{"compound": "Ba4C2N4Br2ICl", "space_group": "P1, #1", "method": "HSE06", "ΔH_mix relative to Ba2CN2BrI (Cm) and Ba2CN2BrCl (Cm) [meV atom⁻¹]": 5.668}